{"formula": "amorphous SiO2 with 4.1 OH per nm²", "case": "Mo(CO)6 adsorbed on a full inhibitor layer of butanoic acid (bound by nPrCOOH + OH* → C4H7O2* + H2O; 3.4 per nm²), 1.45 nm² cell", "xc": "HSE06-D3(BJ)//r²SCAN+rVV10", "remark": "not checked against measurements; one patch of a glass that a learned potential made; the slab has a lower form", "ΔE_ads for the molecularly adsorbed state (negative = stable) [eV]": -0.59}